{"compound": "monoclinic hafnium dioxide", "system": "Cr_{Hf}, net spin 1 μB at charge +1 and 2 μB at charge 0", "method": "HSE06", "remark": "such energies were too low in their lab check", "vertical emission energy if radiative (electron capture at charge +1) [eV]": 3.73}
{"compound": "diamond cubic silicon", "space_group": "Fd-3m, No. 227", "system": "Be_{Si}, net spin 0 μB at charge 0 and 1 μB at charge -1", "method": "HISS", "remark": "the spin is unsure; a lower electronic state was found; such values missed their lab check", "vertical emission energy if radiative (electron capture at charge 0) [eV]": 1.03, "vertical photoionization energy (electron release from charge -1) [eV]": 1.40, "vertical photoionization energy (hole release from charge 0) [eV]": 0.39}